Calculated properties

Task: estimate the r2SCAN+rVV10 result for the reaction O-W(NtBu)2(NMe2)* + OH → O-W(NtBu)2(OH)* + NMe2 (ligand's substitution by a radical; following O-H* + W(NtBu)2(NMe2)2 → O-W(NtBu)2(NMe2)* + HNMe2; the grafted W is bonded to one O of the surface) on SiO₂(101) surface (α-cristobalite) bearing 4.9 OH/nm² as single silanols (surface supercell of 1.63 nm²).
Answer: zero-point correction to the transition-state energy (relative to the separated reactants) 0.06 eV and zero-point correction to the reaction energy (from the separated reactants to the separated products) -0.01 eV

Task: estimate the r2SCAN result for an O atom (bonded to 2 In and 2 Ga; 3.01 Å from the defect) at an O vacancy holding one H (charge +1; as H on metal; the missing O was bonded to 3 Ga; nearest metals Ga at 1.9 Å, Ga at 2.3 Å, Ga at 2.7 Å, Ga at 2.9 Å and Ga at 2.9 Å) in indium gallium oxide (amorphous, 1 In per 2 Ga) (remark: such values missed their lab check; a learned potential made the glass).
Answer: quadrupole coupling C_Q of ¹⁷O 3.98 MHz and field-gradient asymmetry η 0.47

Task: estimate the transition-state theory on ωB97M-V//r2SCAN+rVV10 result for the reaction N2H4(g) + C2H5* → N2H3* + C2H6(g) (exchange with a surface group; the molecule's H atom bonds to the surface group's C atom, and the rest of the molecule stays on the surface) at a surface Ga atom on otherwise H-terminated GaN(0001) (0.75 ML H coverage, H on an adjacent Ga, 1.05 nm² surface cell) (remark: not checked against measurements; the barrier may be largely the molecule's release from another site).
Answer: log10 of the rate of crossing the barrier in s⁻¹ (from the gas at 1 Torr, per free site, 700 °C) 2.6, log10 of the rate of crossing the barrier in s⁻¹ (from the gas at 1 Torr, per free site, 900 °C) 2.5, log10 of the rate of crossing the barrier in s⁻¹ (from the gas at 1 Torr, per free site, 1100 °C) 2.5, log10 of the rate constant of crossing the barrier in s⁻¹ (from the adsorbed state, 700 °C) 4.5, log10 of the rate constant of crossing the barrier in s⁻¹ (from the adsorbed state, 900 °C) 5.9 and log10 of the rate constant of crossing the barrier in s⁻¹ (from the adsorbed state, 1100 °C) 7.0

Q: What does r2SCAN give for HfO₂ (orthorhombic, Pca21, polar) with 1.56% of the anions replaced by N and 1.56% by H (σ = 0, Hf₃₂O₆₂NH supercell) (remark: not checked against measurements)?
A: The Hill bulk modulus is 224 GPa and the Hill shear modulus is 117 GPa.

Q: What does HISS + transition-state theory with r2SCAN prefactors give for H_i defect in amorphous In-Ga-Zn oxide, cation ratio In:Ga:Zn = 2:1:2 (structure 6, 161 atoms per cell) (remark: a learned potential made the glass; the activation energy is too high, to judge by measurements)?
A: The log10 of the defect's diffusivity in cm²/s (charge +1, at 100 °C) is -19.8, the log10 of the defect's diffusivity in cm²/s (charge +1, at 200 °C) is -16.0, the log10 of the defect's diffusivity in cm²/s (charge +1, at 300 °C) is -13.5 and the log10 of the defect's diffusivity in cm²/s (charge +1, at 400 °C) is -11.8.

Q: What does r2SCAN give for hydrogen interstitial (H_i) in amorphous In-Sn oxide with In:Sn = 5:1 (defect charge -1, H bridging In and Sn at 1.83 and 1.95 Å respectively, H to nearest O 2.13 Å) (remark: a learned potential made the glass; this method's wavenumbers just missed their lab check)?
A: The highest harmonic wavenumber of H is 1383 cm-1 and the Bader charge of H is -0.39 e.

Task: estimate the HSE06 result for vanadium (V, which isn't a vacancy) on B's site in cubic BAs (F-43m) (remark: less sure for a partly filled d or f shell; this method missed its lab check).
Answer: transition level above valence band (+1/0) 0.30 eV, transition level below conduction band (+1/0) 1.53 eV, transition level above valence band (0/-1) 0.92 eV and transition level below conduction band (0/-1) 0.91 eV

Task: estimate the harmonic transition-state theory on rev-vdW-DF2 result for TaCl₅* dissociation to TaCl₄* + Cl* over Al-precovered, Al-terminated Al₃Ta(110) (17.2 adatoms/nm²) (A = 1.4 nm²) (remark: this method missed its lab check on clean surfaces' barriers; no saddle was found on the path; may be too fast, as any rise to the separated fragments isn't counted).
Answer: log10 of the reaction probability per collision from the gas (300 °C) 0.0